Calculated properties

monoclinic HfO2 in P21/c, Sc on Hf's site next to Si on Hf's site, charge -2, spin 1/2, about C1 symmetry, nucleus: O with 3 Hf at 2.07 to 2.13 Å, 2.8 Å from the atom with the most spin / HSE06 / isotropic part of the ¹⁷O hyperfine tensor -42.2 MHz / ¹⁷O anisotropic hfi parameter (A∥ − a)/2 -4.18 MHz / ¹⁷O quadrupole coupling constant 1.01 MHz / asymmetry parameter η 0.46 / site spin magnetisation (Voronoi-cell integration) 0.049 electrons / atomic s spin population ρs (PAW sphere) 0.005 electrons